DFT results

unsupported (100) nanosheet comprising 8 cationic layers of t-HfO2 (P42/nmc), indexed on a 3.6 × 3.6 × 5.2 Å cell, at +1.5% biaxial strain, bare by r2SCAN+rVV10 (remark: not checked against measurements; the film left that phase as it relaxed, and what it became depends on the search) => ⟨M–O⟩ bond length of 3-coordinated surface O atoms 2.15 Å, mean net Bader charge of surface O coordinated to 3 metal atoms -1.31 e